First-principles data

r2SCAN ΔSCF on r2SCAN+rVV10 geometries run on adsorbate-free Mo(110), C atom (bonded to H and 2 C, and to Mo of the surface) of intact adsorbed HfCp(NMe2)3, 0.89 nm⁻² coverage (remark: its lab check passed, but had no case like this; partly dissociated, with a bond stretched by over 18%) finished: C 1s core-level binding energy relative to E_F (calibrated against one experimental peak) = 284.12 eV
r2SCAN ΔSCF on r2SCAN+rVV10 geometries run on structurally distorted (100)-oriented cubic TaN with a bare surface, C atom (bonded to H and 2 C, and to Ta of the surface; C-C 1.37 to 1.48 Å, C-surface Ta 2.82 Å; one of 4 alike) of intact adsorbed benzene, 0.65 nm⁻² coverage (remark: its lab check passed, but had no case like this; the thin slab distorts; the surface is metastable, as it has a lower form; the slab is probably too thin, so it may be 0.4 eV off) finished: C 1s core-level binding energy relative to E_F (calibrated against one experimental peak) = 284.62 eV
HSE06 ΔSCF on r2SCAN+rVV10 geometries run on bare β-Si3N4(0001), C atom (bonded to 3 H and N; C-N 1.49 Å; one of 6 alike) of intact adsorbed Ti(NMe2)4, coverage 0.67 per nm² (remark: its lab check passed, but had no case like this; the surface is metastable, as it has a lower form; at best metastable, as a reacted form is lower) finished: C 1s core-level binding energy (CLBE, from the surface's pre-adsorption vacuum level, aligned to one measured peak) = 291.40 eV
PBEsol ΔSCF on r2SCAN+rVV10 geometries run on monoclinic HfO2(001) hydroxylated to 7.6 bridged OH groups/nm², C atom (bonded to H and 2 O) of intact adsorbed HCOOH, 0.95 nm⁻² coverage (remark: its lab check passed, but had no case like this; at best metastable, as a reacted form is lower; less sure, as electrons probably drifted into a level that the hole pulls down) finished: C 1s core-level binding energy (CLBE, from the surface's pre-adsorption vacuum level, aligned to one measured peak) = 294.31 eV